Calculated properties

r2SCAN meta-GGA run on TaNbBi2 (space group Pmm2, No. 25), -1% (010) biaxial strain (remark: without LO-TO splitting) finished: maximum zone-center phonon frequency (no LO-TO splitting) = 210 1/cm
PET-OMat-S (machine-learned potential) run on Cd6S4SeTe (space group P3m1) finished: formation enthalpy = -0.6 eV per atom